| formula | space group | case | method | remark | result |
|---|---|---|---|---|---|
| TiSi<sub>2</sub>O<sub>6</sub> | C2, #5 | neutral vacancy on the silicon sublattice, simulation box of 36 atoms | PBE+U | - | total spin moment m<sub>s</sub> of the cell 4 Bohr magnetons; largest single-site spin moment (m<sub>max</sub>) 0.904 Bohr magnetons |
| CrReO<sub>4</sub> | P-43m, #215 | substitutional nitrogen impurity at the oxygen site, 12.5% N doping | r²SCAN+rVV10 | - | total spin moment m<sub>s</sub> of the cell 9 Bohr magnetons; largest single-site spin moment (m<sub>max</sub>) 3.161 Bohr magnetons |
| L12 CoPd<sub>3</sub> | - | neutral antisite palladium on the cobalt sublattice, simulation box of 32 atoms | DFT (PBEsol) | doubtful | total spin moment m<sub>s</sub> of the cell 22.59 Bohr magnetons |
| GeSi<sub>5</sub>N<sub>8</sub> | Pm, #6 | neutral vacancy on the nitrogen sublattice (site 5 of 8), simulation box of 28 atoms | DFT (PBE) | doubtful | total spin moment m<sub>s</sub> of the cell 0.423 Bohr magnetons; largest single-site spin moment (m<sub>max</sub>) 0.118 Bohr magnetons |
| hafnium monocarbide | P6<sub>3</sub>mc, #186 | substitutional nitrogen impurity at the carbon site (site 1 of 2), 6.25% N doping | DFT (PBEsol) | doubtful | total spin moment m<sub>s</sub> of the cell 0.119 Bohr magnetons; largest single-site spin moment (m<sub>max</sub>) 0.008 Bohr magnetons |
| Y<sub>2</sub>Mn<sub>2</sub>O<sub>7</sub> | Fd-3m, #227 | neutral vacancy on the manganese sublattice, simulation box of 44 atoms | vdW-DF-cx | - | total spin moment m<sub>s</sub> of the cell 17 Bohr magnetons; largest single-site spin moment (m<sub>max</sub>) 2.611 Bohr magnetons |
| BCT-zinc(II) oxide | - | substitutional phosphorus impurity at the oxygen site, doped at 1 in 16, biaxially strained by +3% in the (001) plane | DFT (PBEsol) | - | total spin moment m<sub>s</sub> of the cell 1 Bohr magnetons; largest single-site spin moment (m<sub>max</sub>) 0.214 Bohr magnetons |
| AlF3 | Cmcm | Cd substituting for Al (site 1 of 2), 1 in 6 | DFT (PBEsol) | - | total spin moment m<sub>s</sub> of the cell 1 Bohr magnetons; largest single-site spin moment (m<sub>max</sub>) 0.182 Bohr magnetons |
| BZO | I4/mcm, #140 | substitutional nitrogen impurity at the oxygen site (site 2 of 2), 16.7% N doping | DFT (PBEsol) | - | total spin moment m<sub>s</sub> of the cell 1 Bohr magnetons |
| Zr3N4 | I41/amd | C substituting for N, 1 in 16 | AM05 | doubtful | total spin moment m<sub>s</sub> of the cell 0.393 Bohr magnetons; largest single-site spin moment (m<sub>max</sub>) 0.174 Bohr magnetons |
| BST50 | I4mm, #107 | substitutional nitrogen impurity at the oxygen site (6-fold site), 1/24 substitution | DFT (PBEsol) | - | total spin moment m<sub>s</sub> of the cell 1 Bohr magnetons; largest single-site spin moment (m<sub>max</sub>) 0.497 Bohr magnetons |
| rock-salt lithium chloride | Fm-3m, #225 | neutral vacancy on the chlorine sublattice, simulation box of 54 atoms | vdW-DF | - | total spin moment m<sub>s</sub> of the cell 1 Bohr magnetons; largest single-site spin moment (m<sub>max</sub>) 0.122 Bohr magnetons |
| iron orthoniobate | F222, #22 | substitutional tin impurity at the iron site, 1/8 substitution | r2SCAN meta-GGA | doubtful: the moment doesn't fit the electron count, so bands are partly filled on this k-mesh | total spin moment m<sub>s</sub> of the cell 4.444 Bohr magnetons; largest single-site spin moment (m<sub>max</sub>) 3.839 Bohr magnetons |
| strontium manganite | I4/mcm, #140 | neutral vacancy on the oxygen sublattice (site 1 of 2), simulation box of 40 atoms | DFT (PBEsol) | doubtful: the moment doesn't fit the electron count, so bands are partly filled on this k-mesh | total spin moment m<sub>s</sub> of the cell 0.741 Bohr magnetons; largest single-site spin moment (m<sub>max</sub>) 3.053 Bohr magnetons |
| HfSnS<sub>4</sub> | P3m1, #156 | substitutional arsenic impurity at the sulfur site (site 4 of 4), 6.25% As doping | HSE06 hybrid DFT | doubtful: differences from other cells or methods may come from unequal k-meshes, smearings or other settings | total spin moment m<sub>s</sub> of the cell 1 Bohr magnetons; largest single-site spin moment (m<sub>max</sub>) 0.286 Bohr magnetons |
| Rb<sub>2</sub>AgSb | Cmcm, #63 | substitutional magnesium impurity at the silver site, 25% Mg doping | r2SCAN meta-GGA | doubtful: the moment doesn't fit the electron count, so bands are partly filled on this k-mesh | total spin moment m<sub>s</sub> of the cell 0.852 Bohr magnetons; largest single-site spin moment (m<sub>max</sub>) 0.029 Bohr magnetons |